Simulation summary

| compound | space group | case | theory | remark | VBM depth below vacuum [eV] | experiment |
|---|---|---|---|---|---|---|
| (001)-oriented scheelite-type ScVO₄ surface | I4₁/a, tetragonal | 5.3-Å-thick slab | DFT (r2SCAN) | - | 8.18 | - |
| (112̄0)-oriented KAsF₆ surface | R3̄m, rhombohedral | 3.7-Å-thick slab | DFT (PBEsol) | - | 9.34 | - |
| (001)-oriented CuSbS₂ surface | C2/c, monoclinic | 8.0-Å-thick slab | DFT (r2SCAN) | - | 4.95 | CuSbS2 (Pnma): ionisation energy = 4.98 eV (thermally treated, after in vacuo surface cleaning, residual Na and oxide, XPS) |
| Mg2TaN3 | C2/c | (110) surface, 5.0 Å film | HLE17 | - | 5.39 | - |
| BSe | Fmm2, orthorhombic | sheet, 1L | revTPSS | - | 5.67 | - |
| barium lanthanum iron oxide BaLaFeO₄ | I4mm, tetragonal | (100) facet, 5.6-Å-thick slab | HISS | doubtful: this k-mesh is coarse for a metal | 4.74 | - |
| (112̄0)-oriented KIBr₂ surface | R3̄m, rhombohedral | 7.9-Å-thick slab | DFT (PBEsol) | - | 5.69 | - |
| (010)-oriented Cd₂Hg₃S₃Se₂ surface | Imm2, orthorhombic | 4.2-Å-thick slab | SOGGA | - | 5.49 | - |
| potassium lead tin arsenide K₂PbSnAs₂ | P3m1, trigonal | (112̄0) facet, 10.5-Å-thick slab | DFT (PBEsol) | - | 3.52 | - |
| radium oxide RaO | P6₃/mmc, hexagonal | (112̄0) facet, 11.6-Å-thick slab | hybrid DFT (HSE06) | - | 2.66 | - |
| barium calcium cadmium arsenide BaCaCdAs₂ | Cmc2₁, orthorhombic | (110) facet, 8.6-Å-thick slab | DFT (PBEsol) | - | 3.10 | - |
| SrInBF₆ | P1, triclinic | sheet, 1L | rVV10 | doubtful | 7.29 | - |
| In₃GaTe₂Se₂ | - | sheet | DFT (r2SCAN) | doubtful | 5.87 | - |
| (112̄0)-oriented Cd₃HgS₂Te₂ surface | P3m1, trigonal | 10.9-Å-thick slab | BEEF-vdW | - | 5.46 | - |
| Mg2Cd3Se2Te3 | I-4m2 | (100) surface, 6.7 Å film | optPBE-vdW | - | 5.67 | - |
| SrTiN2 | - | (100) film, about 10 Å thick, with Ge for the outermost Ti | DFT (r2SCAN) | - | 4.00 | - |
| InGa2N2As | P3m1 | (11-20) surface, 3.6 Å film | DFT (PBEsol) | - | 5.47 | - |
| Zr₂SeTe₃ | - | sheet | OFR2 | - | 4.91 | - |
| In2W3O12 | Pbcn | (100) surface, 13.5 Å film | r2SCAN+D3(BJ) | - | 8.45 | - |
| KNa2P | Fm-3m | (110) surface, 12.7 Å film | hybrid DFT (HSE06) | - | 3.25 | - |
| InAlSe2 | C2/c | (001) surface, 7.4 Å film | TASK | - | 5.32 | - |
| (100)-oriented MgHg₄STe₄ surface | I4̄m2, tetragonal | 9.1-Å-thick slab | DFT (PBEsol) | - | 5.14 | - |
| InSbSe | Pm, monoclinic | sheet, 4 layers thick | HISS | doubtful | 4.34 | - |
| (001)-oriented Pb₂STe surface | C2/m, monoclinic | 21.5-Å-thick slab | DFT (LDA) | - | 4.36 | - |